crystal & space group & method & remark & E$_{form}$ [eV per atom] \\
\hline
hexagonal AgCu$_5$Sr$_6$Zn$_6$ & P$\bar{6}$ & BEEF-vdW & doubtful: it includes the strain energy of another functional's geometry & -0.16 \\